Crystal  Space group  Method  ρ_calc [g cm⁻³]  Energy relative to competing phases [meV per atom]  E_coh [eV per atom]
K3CuO2  Ibam, orthorhombic  r2SCAN+rVV10  3.06  86  3.23